r2SCAN meta-GGA gives Li substituting for Te (site 3 of 5) in Ga7Te10 [R32] (1 in 20) a substitutional energy of 0.28 eV.
r2SCAN meta-GGA gives a (101)-oriented surface of Zn₅Pd₄Rh [P4/mmm] (5.9 Å film) an electron work function of 4.29 eV.